The (0001) surface of Au2CuZn4 [R-3m] (13.6 Å film) was studied in r2SCAN+SOC, where its vacuum work function equals 4.15 eV.

Within PET-OMat-S (machine-learned potential), Zr3Te2Se [Cmcm] is found to have a shear sound speed (polycrystalline) of 2.711 km/s and a Θ_D (elastic) of 316.1 K.

Zn_{Al} in Al2Co3Mo3 [R32] (1 in 8) was studied in r2SCAN+SOC (remark: doubtful: it includes the strain energy of another functional's geometry), where its substitutional energy equals 0.78 eV.

Within hybrid DFT (HSE06), Pt_{Se}^× (site 3 of 5) in Pt4SSe5Te2 [P1] (24-atom cell) is found to have an electronic density of states near the Fermi level (within about 0.4 eV) of 0.146 states/eV per atom.